Simulation summary

r2SCAN meta-GGA run on Na4Ba2SrCaBi4 (space group C2/m) finished: ⟨d⟩ from the Na site to its 7 NNs = 3.306 Å